We ran r2SCAN on the (100) surface of Rb3AuSn4 (Pmmn) and found that its surface formation energy is 0.26 J/m2.

We ran r2SCAN on a (111) slab of Sr8Cr7O32Se (P1) (no spin) and found that its surface formation energy is 0.37 J/m2.